Calculated properties

Formula, Space group, Method, Bulk modulus K [GPa], lab value
Sr2Y2AgAuSe6, Amm2, PET-OMAD-S (machine-learned potential), 49, -
LiSr2PO, P4/mmm, SG4, 60, -
CdB2GeO6, "R-3, rhombohedral", PET-OMAD-S (machine-learned potential), 155, -
CaYCu2Ge2, P-3m1, PET-OMat-S (machine-learned potential), 66, -
SrGe2Se3, "P-3m1, trigonal", PET-OMat-S (machine-learned potential), 50, -
Ba2Ca2Au4As3P, Cm, DFT-PBEsol, 66, -
NaBaSF, "P4/nmm, tetragonal", DFT-PBEsol, 43, -
AlB3P2As2, "Cmm2, orthorhombic", DFT-PBEsol, 124, -
HfPd3Zn2, "P4/mmm, tetragonal", MACE-MPA-0 (machine-learned potential), 137, -
MnPtNi2, "P4/mmm, tetragonal", DFT-PBEsol, 216, -
Ba3MgN2O, P4/mmm, SevenNet-0 (machine-learned potential), 54, -
α-calcium fluoride, -, AFQMC, 84, "bulk modulus = 84.5 GPa (fluorite, 298 K, adiabatic, from single-crystal elastic constants, pulse ultrasonic)"
Sc3Ag2Zn3, "P-62m, hexagonal", PET-OMAD-S (machine-learned potential), 82, -
AsPO2F6, P-1, rVV10, 15, -
Mn2FeGe, "F-43m, cubic", MACE-MPA-0 (machine-learned potential), 138, -
CoAg4Sn, "C2/m, monoclinic", DFT-PBEsol, 117, -
ordered Ta0.2Nb0.8, "I4/mmm, tetragonal", DFT-PBEsol, 187, -
ordered Cd0.75Zn0.25Te, "P-4m2, tetragonal", DFT-PBEsol, 44, -
Pb2ZnSSe2, "Imm2, orthorhombic", DFT-PBEsol, 35, -
rock-salt BaO, Fm-3m, DFT-PBEsol, 78, "bulk modulus = 69 GPa (NaCl type, mean cation polyhedral modulus, equals crystal's by symmetry)"
NbPdGa, "I4mm, tetragonal", SevenNet-l3i5 (machine-learned potential), 141, -
CsRb2As, "Fm-3m, cubic", SG4, 13, -
RbAgTe, "P-6m2, hexagonal", PET-MAD-S 1.6 (machine-learned potential), 27, -
Au2In3, "P-3m1, trigonal", DFT-PBEsol, 70, -